{"compound": "B₆AsP₃Sb₂", "space_group": "P1", "method": "PBEsol", "volume [Å³ per atom]": 13.7}